DFT results

When neutral antisite I on the As sublattice in Cd4AsSe2I in I-42m (32-atom cell, chemical potentials of the pure elements) is calculated with DFT-r2SCAN, the defect formation energy is 1.60 eV.
We ran DFT-PBEsol on a (11-20)-oriented surface of KCaBiI6 in P312 (11.8 Å thick film) and found that its theoretical VBM–CBM gap is 1.95 eV.
We ran DFT-r2SCAN on a (1 0 0)-oriented surface of Ti6RuFe in I4/mmm (6.3 Å thick film) and found that its electron work function is 4.19 eV.
We ran DFT-PBEsol on a (11-20)-oriented surface of CaLaAsSe in R3m (10.7 Å thick film) and found that its surface formation energy is 1.04 J/m2.
When a (0 0 1)-oriented surface of W4AlSe8 in F-43m (5.1 Å thick film) is calculated with DFT-r2SCAN, the surface formation energy is 0.37 J/m2.
We ran DFT-r2SCAN on a (1 0 1)-oriented surface of Ti4IrAu in P4/mmm (11.6 Å thick film) and found that its N(E) within ~0.2 eV of EF is 0.651 states/eV per atom.
When a (11-20)-oriented surface of ScZrPSe in R3m (7.3 Å thick film) is calculated with DFT-HSE06, the N(E) within ~0.2 eV of EF is 0.382 states/eV per atom.
We ran DFT-r2SCAN on MgCd2ZnO4 in C2/m and found that its theoretical Eg (direct) is 1.365 eV.
When an In-for-Sn substitution (site 1 of 2) in Au4Hf2ZrSn4 in Fmm2 (1-in-12 replacement) is calculated with DFT-PBEsol, the substitutional energy is 0.61 eV.
We ran DFT-HSE06 on TaRu6Al5 in C2/m and found that its N(E) within ~0.4 eV of EF is 0.467 states/eV per atom.
We ran SG4 on a (10-11)-oriented surface of Ni3Ge2 in R-3m (8.3 Å thick film) and found that its N(E) within ~0.2 eV of EF is 0.656 states/eV per atom.
When La3Ag2Zn in P4/mmm is calculated with PET-MAD-S 1.6 (machine-learned potential), the average volume per atom is 27.0 Å³ per atom.